Calculated properties

an O vacancy in amorphous InGaZnO4 of low density (5.53 g/cm³), 168-atom sample no. 8
functional: r2SCAN
remark: a learned potential made the glass; not checked against measurements
mean energy over all O sites, relative to the most stable form found (charge +2, each only locally relaxed): 1.41 eV
standard deviation of the energy over all O sites (charge +2, each only locally relaxed): 0.68 eV